Computed values

Formula; Space group; System; Functional; Remark; Result; expt.
RuNbPb₂O₆; P4/mmm, #123; -0.75% biaxial strain in the (001) plane; PBE; -; "D(E) averaged from about 0.2 eV below to about 0.2 eV above EF 0.270 states/eV per atom; near-EF spin polarization -48.83 %; largest local spin magnetic moment μ_spin 0.835 μB; energy difference ΔE with respect to the unstrained lattice 1.933 meV atom⁻¹; average in-plane stress (σxx + σyy)/2 (tensile > 0) -2.821 GPa"; -
β-quartz GeO₂; P6₂22, #180; -; HSE06; -; calculated minimum direct energy gap 4.963 eV; GeO2 (rutile, P42/mnm): band gap = 4.68 eV
LaHfNO2; I212121; -; PBEsol; -; me* 0.64 m0; -
GeSi₄; R3̄m, #166; -1.5% biaxial strain in the (0001) plane; HSE06; -; calculated minimum direct energy gap 2.174 eV; -
TiHf₄C₂N₃; R3m, #160; +1.5% uniaxial strain along [0001]; r2SCAN; -; average lateral strain -0.301 %; -
Li2TaNbO6; R3; +1% biaxial strain in the (0001) plane; PBE; -; out-of-plane strain normal to (0001) -0.265 %; -
ZrHf2Nb2N5; Imm2; -; MACE-MPA-0 (machine-learned potential); -; formation energy from the elements -1.49 eV/atom; -
TaAlO₄; Cmmm, #65; at 9 GPa; LDA; without LO-TO splitting; highest optical phonon frequency at Γ 900 cm⁻¹; -
Sn₂AsBr; Amm2, #38; -; rev-vdW-DF2; -; average vF 4.223 10⁵ m/s; -
B2 LaMg; Pm3̄m, #221; -3% biaxial strain in the (001) plane, other dimensions held; PBE; doubtful; energy difference ΔE with respect to the unstrained lattice 13.90 meV atom⁻¹; -
MgSiAs₂; R3̄m, #166; -; PBE; -; volume per atom 19.3 Å^3/atom; -
Cs₂GeCl₆; Fm3̄m, #225; -1.5% biaxial strain in the (001) plane; PBEsol; -; static εr 5.7; -